Computed values

amorphous HfO2 with 6.7 OH per nm², surface Hf atom (bonded to 6 O, and to O of the adsorbate; 3.3 Å below the adsorbate-free surface's top heavy atom) beside intact adsorbed CF3COOH, coverage 0.84 per nm² by HSE06 ΔSCF on r2SCAN+rVV10 geometries (remark: its lab check passed, but had no case like this; one small patch, and a learned potential made the glass; its calibration, in a metal, may not carry over; at best metastable, as a reacted form is lower; a bond of the surface opens; less sure for a transition metal in a compound) => Hf 4f7/2 core-electron binding energy (CEBE) from the adsorbate-free substrate's vacuum level on a scale anchored to one measured line 20.68 eV